DFT results

r2SCAN with HSE06 band edges run on ilmenite-type calcium stannate, O self-interstitial, at the chemical potential limit most favorable to the defect (remark: further charges may be stable) finished: formation energy with Fermi level at valence band top (charge +3) = 0.41 eV, formation energy with Fermi level at valence band top (charge +2) = 0.87 eV
r2SCAN with HSE06 band edges run on Ba3Y2O6 (space group I4/mmm, tetragonal), Ba self-interstitial, at the chemical potential limit most favorable to the defect (remark: further charges may be stable) finished: formation energy with Fermi level at valence band top (charge +2) = -5.15 eV
r2SCAN with HSE06 band edges run on Bi25GaO39 (space group P1, triclinic), Pb atom occupying a Bi lattice site, 1a site at x = 0.25, y = 0.07, z = 0.58, growth conditions giving the lowest defect formation energy (remark: further charges may be stable) finished: formation energy with Fermi level at valence band top (charge +2) = 0.10 eV
r2SCAN with HSE06 band edges run on Sr2BN2F (space group Pnma, orthorhombic), N antisite on the F site, at the chemical potential limit most favorable to the defect (remark: further charges may be stable) finished: formation energy with Fermi level at valence band top (charge +3) = 1.17 eV
r2SCAN with HSE06 band edges run on gallium vanadate (space group Cmcm, orthorhombic), Si atom occupying a vanadium lattice site, at the chemical potential limit most favorable to the defect finished: formation energy with Fermi level at valence band top (charge 0) = 2.17 eV, formation energy with Fermi level at valence band top (charge -1) = 3.93 eV
r2SCAN with HSE06 band edges run on sillenite-type Bi12TiO20, Al atom occupying a Ti lattice site, at the chemical potential limit most favorable to the defect finished: formation energy with Fermi level at valence band top (charge 0) = 1.51 eV
r2SCAN with HSE06 band edges run on lithium orthoniobate (space group P2/c, monoclinic), O self-interstitial, at the chemical potential limit most favorable to the defect finished: formation energy with Fermi level at valence band top (charge +3) = -0.39 eV
r2SCAN with HSE06 band edges run on strontium zinc oxide (space group Pnma, orthorhombic), Cl atom occupying an O lattice site, 4c site (0.26, 0.25, 0.46), most favorable growth conditions for this defect finished: formation energy with Fermi level at valence band top (charge +1) = -1.25 eV
r2SCAN with HSE06 band edges run on CaCrO4 (space group I41/amd), Mn on Ca's site, in the growth that favours it most finished: formation energy with Fermi level at valence band top (charge +1) = -0.34 eV, formation energy with Fermi level at valence band top (charge 0) = 1.64 eV
r2SCAN+rVV10 with HSE06 band edges run on AgCd2InS4 (space group I-42m, tetragonal), Mn atom occupying an In lattice site, at the chemical potential limit most favorable to the defect finished: formation energy with Fermi level at valence band top (charge +2) = 0.50 eV, formation energy with Fermi level at valence band top (charge +1) = 0.36 eV, formation energy with Fermi level at valence band top (charge 0) = 0.71 eV
r2SCAN with HSE06 band edges run on Sr5Ti2N6 (space group C2/c), interstitial Ti, in the growth that favours it most (remark: further charges may be stable) finished: formation energy with Fermi level at valence band top (charge +4) = -3.24 eV, formation energy with Fermi level at valence band top (charge +3) = -1.64 eV, formation energy with Fermi level at valence band top (charge +2) = 0.21 eV
r2SCAN with HSE06 band edges run on CaFe2O4-type BaLa2O4, Ba self-interstitial, at the chemical potential limit most favorable to the defect finished: formation energy with Fermi level at valence band top (charge +2) = -2.72 eV
r2SCAN with HSE06 band edges run on Ba2SrWO6 (space group C2/m), Nb on W's site, in the growth that favours it most (remark: further charges may be stable) finished: formation energy with Fermi level at valence band top (charge -1) = 2.06 eV
r2SCAN+rVV10 with HSE06 band edges run on La4N2Se3 (space group C2/c, monoclinic), Se self-interstitial, at the chemical potential limit most favorable to the defect finished: formation energy with Fermi level at valence band top (charge +2) = 1.60 eV
r2SCAN with HSE06 band edges run on Au2(Se2O5)(SeO3)2 (space group C2/c, monoclinic), Au self-interstitial, in equilibrium with the competing phases the host would decompose into (remark: further charges may be stable) finished: formation energy with Fermi level at valence band top (charge +1) = -0.09 eV
r2SCAN with HSE06 band edges run on Ag3BiCd2O6 (space group C2/m, monoclinic), W atom occupying a Bi lattice site, in equilibrium with the competing phases the host would decompose into (remark: further charges may be stable) finished: formation energy with Fermi level at valence band top (charge +1) = -0.01 eV